Simulation summary

| crystal | space group | system | method | result |
|---|---|---|---|---|
| Ba8Bi2O11 | Cm, monoclinic | - | r2SCAN meta-GGA | formation energy -2.43 eV/atom |
| LaZr2N3 | P63/mmc | - | r2SCAN meta-GGA | shear modulus 134 GPa; Young's modulus 332 GPa |
| Ag8PbMg16CdGa6S32 | P222, orthorhombic | - | r2SCANh | volume 22.5 Å³/atom |
| GaAl2Se3 | P-3 | - | r2SCAN+D4 | magnetic moment 0.00 μB/atom |
| LaNb3O9 | P2_12_12_1, orthorhombic | (101) slab | r2SCAN meta-GGA | surface energy 1.01 J/m2 |
| SrCaY2Sc4Ga2Si2S4 | P21/m | - | r2SCAN meta-GGA | density 4.00 g/cm³; energy above competing phases 17 meV/atom; cohesive energy 5.01 eV/atom; states at Fermi level 0.40 per eV per atom |
| Zr3Os3SiP2 | P-62m, hexagonal | (11-21) slab | r2SCAN meta-GGA | surface energy 1.94 J/m2 |
| CrVN2 | P6_3/mmc, hexagonal | (10-13) slab | r2SCAN meta-GGA | surface energy 2.64 J/m2 |
| Y2NiSi3 | Pmmn, orthorhombic | - | r2SCAN meta-GGA | density 4.93 g/cm³; energy above competing phases 35 meV/atom; cohesive energy 5.35 eV/atom; states at Fermi level 0.44 per eV per atom |
| SnGeTe2 | P2_1/c, monoclinic | - | r2SCAN+rVV10 | formation energy -0.14 eV/atom |
| Hg4Cd5Se4S5 | C222 | - | r2SCAN+rVV10 | density 6.36 g/cm³; energy above competing phases 38 meV/atom; cohesive energy 2.50 eV/atom |
| Cd2Ti4N3 | P-3m1, trigonal | - | r2SCAN meta-GGA | density 6.64 g/cm³; energy above competing phases 20 meV/atom; cohesive energy 5.28 eV/atom; states at Fermi level 0.55 per eV per atom |